Computed values

When Bi₃TeSe₂ (P3̄m1, #164) is calculated with HSE06+D3, the calculated bandgap energy is 0.00 eV.

We ran DFT-r2SCAN on LiIrAl₂ (Fm3̄m, #225) and found that its calculated bandgap energy is 0.00 eV.

When CdZn₂Se₃ (Cc, #9) is calculated with DD-r²SCANH with spin-orbit coupling, the calculated bandgap energy is 2.33 eV.

When strontium iodide (SrI₂) (Pbca, #61) is calculated with HSE06+D3, the calculated bandgap energy is 4.84 eV.

We ran DFT-r2SCAN on RbSr(CO₃)F (P6̄m2, #187) and found that its calculated bandgap energy is 4.77 eV.

We ran r²SCAN+rVV10 on BWO (Bi₂WO₆) (C2/m, #12) and found that its calculated bandgap energy is 2.35 eV.

We ran DFT-r2SCAN on Ti3Zn2Ga (Cmmm) and found that its calculated bandgap energy is 0.00 eV.

When CsZnScS₃ (Cmcm, #63) is calculated with DD-r²SCANH with spin-orbit coupling, the calculated bandgap energy is 3.79 eV.

When magnesium sesquicarbide (Mg₂C₃) (C2/m, #12) is calculated with DFT-HSE06, the calculated bandgap energy is 2.30 eV.

When N₂S₃O (Cc, #9) is calculated with TASK, the calculated bandgap energy is 2.53 eV.

Experiment gives Zn2TiO4 (cubic inverse spinel, Fd-3m) an optical gap of 3.56 eV (direct Tauc plot, phase assigned within multiphase powder, diffuse reflectance Tauc plot). We ran DFT-HSE06 on zinc orthotitanate (Zn₂TiO₄) (P4₃22, #95) and found that its calculated bandgap energy is 4.24 eV.

We ran DFT-r2SCAN on LaCuAl₆ (P4/mmm, #123) and found that its calculated bandgap energy is 0.00 eV.

We ran DD-r²SCANH on Na₂Ca₂Si₅O₁₃ (P1̄, #2) and found that its calculated bandgap energy is 8.70 eV.

We ran r²SCAN+rVV10 on Th₃SiBi₂ (Fddd, #70) and found that its calculated bandgap energy is 0.00 eV.

We ran DFT-r2SCAN on Ca₆RhPt (P3̄1c, #163) and found that its calculated bandgap energy is 0.00 eV.

When BaSrHfZrO₆ (F4̄3m, #216) is calculated with DD-RSH-CAM with spin-orbit coupling, the calculated bandgap energy is 6.18 eV.

When MgZnS₂ (Pna2₁, #33) is calculated with an optimally tuned hybrid with spin-orbit coupling, the calculated bandgap energy is 5.02 eV.

When PbAs₂O₆ (P3̄1m, #162) is calculated with DFT-r2SCAN, the calculated bandgap energy is 2.97 eV.

We ran DFT-r2SCAN on V2InC (P63/mmc) and found that its calculated bandgap energy is 0.00 eV.

We ran PBE0 on K₂SrP₄O₁₂ (I4̄, #82) and found that its calculated bandgap energy is 8.32 eV.

When Li2InAlTe4 (I-4) is calculated with DFT-r2SCAN, the calculated bandgap energy is 2.16 eV.

We ran DFT-HSE06 on Na₄ZnTeO₆ (C2, #5) and found that its calculated bandgap energy is 4.05 eV.

We ran DFT-r2SCAN on Zr₂Co₂Ga (Immm, #71) and found that its calculated bandgap energy is 0.00 eV.

When Li₃VCl₆ (C2, #5) is calculated with DFT-r2SCAN, the calculated bandgap energy is 0.82 eV.